Calculated properties

Compound  Space group  System  Method  Remark  Smallest-magnitude principal value of the ¹³⁹La hyperfine tensor [MHz]  Principal ¹³⁹La hyperfine coupling of second-largest magnitude [MHz]  Eigenvalue of the ¹³⁹La hyperfine interaction tensor with the largest absolute value [MHz]
hexagonal La2O3  P-3m1  F on O's site next to Zr on La's site, charge -1, spin 1/2, on the O site with 6 La at a mean 2.73 Å, about C1 symmetry, nucleus: La with 7 O at 2.40 to 3.01 Å, 3.74 Å from the atom with the most spin  HSE06  the cell is far too small for this state; the isotropic part lacks core polarization  7.74  8.25  33.7